Computed values

formula & system & functional & remark & ground-state q_Bader(Hf) [e] & Bader charge on core-ionised Hf, counting the hole's positive charge [e] \\
\hline
amorphous HfO2 bearing 6.7 fluorine atoms per square nanometer & surface Hf atom (bonded to 3 O and 3 F, and to O of the adsorbate; 2.6 Å below the adsorbate-free surface's top heavy atom) beside intact adsorbed HCOOH, coverage 0.84 per nm² & r2SCAN on r2SCAN+rVV10 geometries & one small patch, and a learned potential made the glass; the surface is metastable, as it has a lower form; at best metastable, as a reacted form is lower; a bond of the surface opens & 2.71 & 2.89 \\